First-principles data

partially Br-substituted Si(111):H (one H per top Si atom, 2.6 H nm⁻² exchanged for Br), 1.15 nm² slab cell by rev-vdW-DF2//r²SCAN+rVV10 (remark: r2SCAN+rVV10 missed its lab check on level shifts) => surface-modification-induced change in vacuum level relative to the electrostatic potential at the slab center 0.47 eV
bare a-InGaZnO₄, Si atom (bonded to 4 Cl, and to O of the surface) of intact adsorbed SiCl4, adsorbate coverage of 0.86 per nm² by r²SCAN on r²SCAN+rVV10 geometries (remark: one small patch, and a learned potential made the glass; at best metastable, as a reacted form is lower) => Q_Bader of Si (ground state) 2.91 e, Si Bader charge (core-hole state, incl. hole charge) 2.27 e, extra electrons in the adsorbate's Bader volumes with the core hole relative to the ground state (overestimate of charge transfer) 0.32
gaseous ZrCl4(thf)⁺, doublet, cation of: tetrachloro(tetrahydrofuran)zirconium by ωB97X-D3(BJ) => net atomic charge of zirconium in the Hirshfeld scheme 0.65 e, least positive Hirshfeld charge at a single Cl center -0.09 e, most positive Hirshfeld charge on a single Cl atom 0.07 e, Hirshfeld charge on the tetrahydrofuran ligand 0.46 e, Hirshfeld spin population ρ_spin(Zr) 0.01, lowest Hirshfeld spin population among the chlorine atoms 0.00
bcc Mo(001)/Cl (6.7 atoms/nm²)/bcc Mo(001) interface, layers listed bottom to top, close-packed directions aligned by RPBE (remark: the same calculation in r2SCAN missed its lab check; an idealized interface; the parted faces rebuild) => lowest work of separation over all cuts 1.13 J m⁻²
one Rh atom on a free-standing trigonal-prismatic (1H) MoSe₂ monolayer lacking one Se atom in the upper face and the Se atom directly beneath it by RPBE on r²SCAN+rVV10 geometries (remark: the same calculation in r2SCAN+rVV10 missed its lab check) => E_sheet + E_free atom − E_sheet+atom at the most stable site 3.84 eV, most favourable site energy, adatom on the perfect sheet taken as zero -1.73 eV
antipolar orthorhombic (Pbca) Hf0.5Zr0.5O2 with Ta on 6.25% of the cation sites and N on 3.12% of the anion sites, stress-free, one quasi-random Hf15Zr15Ta2O62N2 cell by DFT-LDA (remark: not checked against measurements) => shortest axis of the pseudocubic unit cell 4.961 Å, middle pseudocubic lattice parameter 5.014 Å, longest pseudocubic axis 5.185 Å
MoSi2 [I4/mmm], free-standing 1.36 nm thick (110) film, 6 atomic layers, 300 K, current along [1-10] by RPBE on rescaled r²SCAN geometries (remark: not checked against measurements) => G_ball/W 5.87 G₀/nm, Sharvin conductance per unit cross section GSh/A 0.332 ×10¹⁵ S/m², (G_bal/A)/(G_bal/A)_bulk 2.87, relative conductivity σ/σ_bulk (constant-τ approximation, same τ for both) 1.83
adatom of H on free-standing monolayer WS2 (2H) under 2% biaxial compression by hybrid DFT (HSE06) (remark: not checked against measurements) => neutral defect formation energy referenced to H₂ gas 1.97 eV
reaction Co(Me-amd)2(g) + 6 SiH2Cl2(g) → CoSi2(s) + 2 CH3NC(CH3)NCH2(g) + 4 SiHCl3(g) + 5 H2(g), Me-amd: N,N'-dimethylacetamidinate by r²SCAN+rVV10//rev-vdW-DF2 (remark: this method missed its lab check, putting depositions too far uphill) => ΔE_elec of reaction 0.21 eV, free energy change of the reaction at 200 °C, 1 bar of each gas -2.16 eV, free energy change of the reaction at 300 °C, 1 bar of each gas -2.55 eV, free energy change of the reaction at 400 °C, 1 bar of each gas -2.96 eV
RuAl (110) surface, bare before adsorption, with 1.0 × 10¹⁴ N atoms/cm² adsorbed, reaction N(g) → N(surface), 1.00 nm² slab cell by RPBE//r²SCAN+rVV10 (remark: r2SCAN+rVV10 missed its lab check; r2SCAN+rVV10's magnetism here may be an artefact) => coverage-averaged reaction energy, 0 → this coverage -5.47 eV
α-quartz SiO₂, Ga_Si, charge +1, spin 1, about C1 symmetry, nucleus: Ga with 4 O at 1.74 to 1.93 Å, part of the defect, 1.89 Å from the atom with the most spin by r²SCAN on HSE06 geometries (remark: HSE06, which gave the structure, may spread the hole too far) => ⁶⁹Ga nuclear quadrupole coupling eQV_zz/h -49.9 MHz, N↑ − N↓ in the atom's Voronoi cell -0.015 electrons
clean ruthenium (0001) surface, reaction Ru(tmm)(CO)3 → Ru(tmm)(CO)2* + CO* (Ru(tmm)(CO)3 = tricarbonyl(trimethylenemethane)ruthenium) at a full inhibitor layer of benzaldehyde (bound by benzaldehyde → C7H5O* + ½ H2; 2.5 per nm²), in-plane cell area 1.57 nm² by optB88-vdW//r²SCAN+rVV10 (remark: not checked against measurements; a spectator ligand has slipped on or left its metal; other bonds change too; the inhibitors move aside, over an unknown barrier) => reaction energy from the separated reactants to the adsorbed products 0.46 eV
BF + Cl⁻ channel of DEA to gaseous BFCl by B2GP-PLYP-D3(BJ)//ωB97X-D3(BJ) (remark: not checked against measurements) => thermodynamic threshold energy at 0 K -0.62 eV
CH₃ on acac-precovered Rh(111) (1.3 acac/nm²), 1.57 nm² cell, acac: acetylacetonate by RPBE//rev-vdW-DF2 (remark: the same calculation in rev-vdW-DF2 missed its lab check on clean surfaces) => binding energy to the surface (negative if bound) -1.33 eV
amorphous indium gallium zinc oxide with an atomic ratio of In:Ga:Zn = 4:2:3, O atom (bonded to 2 In and 1 Zn; 3.13 Å from the defect) at an O vacancy (charge +2; the missing O was bonded to 2 In, 1 Ga and 1 Zn; nearest metals In at 2.0 Å, Zn at 2.3 Å, Ga at 2.3 Å, In at 2.7 Å and In at 3.4 Å) by LAK on r²SCAN geometries (remark: such values missed their lab check; a learned potential made the glass; the structure isn't a minimum in HSE06) => ¹⁷O QCC (C_Q) 4.98 MHz
AlMe3 adsorbed on TiN(111), with a full layer of O in the places of the next N, and H on one O in three, intact molecule, surface coverage 1.08 nm^-2 by r²SCAN+rVV10 (remark: an idealized termination) => energy cost of deforming the surface to its adsorbed geometry 0.27 eV, adsorbate strain energy (distortion/interaction analysis) 0.73 eV, interaction energy of the strained adsorbate and surface in the distortion/interaction analysis -2.70 eV, nonlocal vdW term of the adsorption energy -0.43 eV
β-Ga2O3 (C2/m) with H on 1.67% of the O sites (9.5×10²⁰ cm⁻³), periodic array of neutral dopants, site beside 3 Ga (1 of them tetrahedral), at the undoped r2SCAN lattice, site symmetry m, no spin-orbit coupling by LAK on r²SCAN geometries (remark: not checked against measurements; another form is close in energy, and other methods may prefer it) => doping-induced valence band edge shift (aligned at the host cores) -0.026 eV, unfolded spectral weight of the valence band maximum 93 %, atom-projected weight of H at the valence band edge EV 0.1 %, conduction-band shift ΔEc relative to the undoped crystal, aligned at the host cores 0.097 eV, remaining spectral weight at the bottom of the conduction band 96 %, percentage contribution of hydrogen to the conduction band minimum (CBM) 1.1 %
amorphous indium gallium zinc oxide with an atomic ratio of In:Ga:Zn = 1:3:6, Ga atom (bonded to 4 O; 3.15 Å from the defect) at an O vacancy holding one H (charge -1; as H on metal; the missing O was bonded to 1 In and 2 Zn; nearest metals Zn at 1.8 Å, In at 2.1 Å, Zn at 2.8 Å, Zn at 2.8 Å and Zn at 3.0 Å) by HSE06 on r²SCAN geometries (remark: such values missed their lab check; a learned potential made the glass; it may ionize in a larger cell; metals trap two of the electrons, and in HSE06 such forms are almost never as stable as charge +1) => ⁷¹Ga quadrupolar coupling constant C_Q -9.0 MHz
4H-SiC, B_C–Oᵢ pair, 4H polytype, charge +2, spin 1/2, on the quasi-cubic site of C, about Cs symmetry, nucleus: C with 4 Si at 1.84 to 1.90 Å, 2.81 Å from the atom with the most spin, mean of 2 alike by r²SCAN on HSE06 geometries (remark: in a test radical the isotropic part was over 25% off the all-electron value) => carbon-13 contact hyperfine coupling 12.5 MHz, ¹³C anisotropic hyperfine parameter b (A∥ = a + 2b) 5.41 MHz
dimerized Ge(100) (2×1) with a monolayer of H, one on each dimer atom, O atom (in ClMoO2; bonded to Mo; one of 2 alike) of the adsorbed product of the step Ge-H* + MoO2Cl2 → Ge-MoO2Cl* + HCl, adsorbate coverage of 0.78 per nm² by PBEsol ΔSCF on r²SCAN+rVV10 geometries (remark: not checked against measurements; the product may have lower forms; less sure, as electrons probably drifted into a level that the hole pulls down) => O 1s binding energy minus that of O bonded to Mo in gaseous MoO₂Cl₂ -3.33 eV
hydroxylated α-Al2O3(0001), with 15.3 bridging OH per nm², reaction O-H* + SiMe3(NC4H8) → O-SiMe3* + pyrrolidine (first ligand exchange), 1.37 nm² cell by rev-vdW-DF2//r²SCAN+rVV10 (remark: not checked against measurements) => E_ads of the unreacted molecule (negative = bound) -0.77 eV, overall reaction energy, from separated reactants to separated products -0.37 eV, energy change from separated reactants to products still adsorbed on the surface -0.75 eV, desorption energy of the gaseous product 0.38 eV
monoclinic HfO2 [P21/c], interstitial W, charge -1, spin 1/2, about C1 symmetry, nucleus: O with 4 Hf at 2.15 to 2.30 Å and 1 W at 2.28 Å, 2.28 Å from the atom with the most spin by PBEsol on HSE06 geometries => ¹⁷O isotropic hyperfine coupling constant -4.97 MHz, ¹⁷O dipolar hyperfine coupling T (A∥ = a_iso + 2T) -1.37 MHz, CQ(¹⁷O) -2.00 MHz, N↑ − N↓ in the atom's Voronoi cell 0.027 electrons
the gas-phase reaction PtO → Pt + O by r²SCAN+rVV10//PBE0-D3(BJ) (remark: not checked against measurements; spin-orbit coupling is treated only roughly; a ground state's spin is unsure) => reaction enthalpy ΔrH at T = 298 K 418.3 kJ mol⁻¹
wurtzite AlN [P6₃mc, no. 186], Fe_Al, charge state -1, 4 unpaired electrons, free-carrier scattering neglected, defect concentration 1 × 10²⁰ cm⁻³, directionally averaged by r²SCAN + T-matrix and Boltzmann transport (remark: this method missed its lab check on dopants that give free carriers; the defect's scattering is probably a little low; leaves out scattering by the defect's spin or reorientation) => κL at 200 K 230 W/(m K), κL at 400 K 119 W/(m K), κL at 600 K 83.3 W/(m K)